Computed values

[r²SCAN+SOC + Boltzmann transport with a constant mean free path] Sr2Pt2Cd (Immm, no. 71), r2SCAN structure, axes a < b < c (remark: the same calculation in r2SCAN missed its lab check): apparent carrier concentration from the magnitude of the mean Hall coefficient at 295 K = 4.34 ×10²² cm⁻³, Hall mobility at 295 K divided by the mean free path in nm = 0.857 cm² V⁻¹ s⁻¹